- SnO2 in the amorphous state, reaction Sn-O + HBr → Sn-Br + H-O of one molecule with one Sn-O bond, one bond chosen for a low-lying TS, d(Sn–O) = 2.23 Å, ∠Sn–O–Sn = 99° and 147° from this bond, 6 O on the attacked Sn, 3 Sn on the leaving O: r²SCAN+rVV10 (remark: a learned potential made the glass; other bonds change too; the molecule splits at another bond first; the energy may include a settling of the glass) zero-point correction to the reaction energy (from the free gas and the empty glass) 0.18 eV
- C on Si's site near the interface of nitrided SiO2 on the polar faces of 4H-SiC, 6.4 Å into the 4H-SiC from interface 2, the C face, (000-1), of 4H-SiC against nitrided SiO2, at a site bonded to 4 C, Fermi level at the VBM of 4H-SiC, against graphite and Si: HSE06 (remark: one site in one model; not checked against measurements) formation energy (charge 0) 3.84 eV
- amorphous Si42C10O64 cell representing H-free SiOC with 9 at.% C, reaction Si-C + H2S → Si-SH + H-C of one molecule with one Si-C bond, one representative site: d(Si–C) = 1.89 Å, attacked Si neighbors 2 O + 2 C, leaving C neighbors 4 Si, ∠Si–C–Si = 82°, 112°, 120° from this bond: transition-state theory on r²SCAN+rVV10 (remark: not checked against measurements; the glass is a bond-switching model; may be several orders of magnitude too high; no tunnelling or back reaction) log10 of the rate constant in s⁻¹ (once the molecule is beside the bond, 25 °C) -51.0, log10 of the rate per bond in s⁻¹ (in equilibrium with the gas at 1 bar, 25 °C) -51.2
- H-covered Si(001)-2×1, reaction CH3(g) + H* → CH4(g) (abstraction by a radical) at a surface Ge atom next to Ge, 2.36 nm² cell: HSE06-D3(BJ)//r²SCAN+rVV10 (remark: not checked against measurements) adsorption energy before reaction (negative if bound) -0.16 eV, reaction energy (from the separated reactants to the separated products) -1.56 eV, reaction energy (from the separated reactants to the adsorbed products, before desorption) -1.72 eV, desorption energy of the gaseous product 0.16 eV
- O-vacancy defect near the interface of an amorphous Al2O3 film on amorphous InGa3Zn2O8, 2.3 Å into the amorphous InGa3Zn2O8 from interface 2, total charge 0, reaction: the O vacancy + H2 → 2 H on its cations: HISS + transition-state theory with a kT/h prefactor (remark: one path at one site in one model; only one step of a longer route, starting from an intermediate; not checked against measurements) log10 of the zero-point-corrected forward rate per second (at 125 °C) 6.9, log10 of the zero-point-corrected forward rate per second (at 400 °C) 9.6, log10 of the zero-point-corrected reverse rate per second (at 125 °C) -7.6, log10 of the zero-point-corrected reverse rate per second (at 400 °C) 1.0
- m-HfO2, interstitial iridium atom, charge 0, spin 1/2, about C1 symmetry, nucleus: O with 3 Hf at 2.05 to 2.18 Å and 1 Ir at 2.47 Å, 2.47 Å from the atom with the most spin: HSE06 (remark: this charge is never the stable one) isotropic ¹⁷O hyperfine coupling a -71.7 MHz, axial ¹⁷O hyperfine coupling b (A∥ = a + 2b) -22.2 MHz, net spin on the atom (in its Voronoi cell) 0.147 electrons, net s spin on the atom (in its PAW sphere) 0.009 electrons, net p spin on the atom (in its PAW sphere) 0.109 electrons
- AlN, zirconium–beryllium complex (Zr_{Al}–Be_{Al}), charge 0, atom: Be with 4 N at 1.78 to 1.92 Å, part of the defect: PBEsol ΔSCF on r²SCAN geometries (remark: such values missed their lab check, which had only other elements) core-level Be 1s binding-energy shift (relative to Be on Al's site at charge -1) 0.61 eV
- reaction Ru(cymene)(chd)* → Ru(cymene)* + chd* on Ru(0001) precovered with 10.1 H per nm², 1.59 nm² cell, chd: 1,3-cyclohexadiene, cymene: p-cymene: optB88-vdW//rev-vdW-DF2 (remark: the same calculation in rev-vdW-DF2 missed its lab check on clean surfaces' barriers; the layer rearranges into a higher form than its reference, and a lower one may exist; the search may have missed a lower arrangement of the layer; the path may rise further; any barrier to entering the layer is left out; only an estimate, as no saddle converged) energy of the transition state relative to the gas-phase reactant -0.15 eV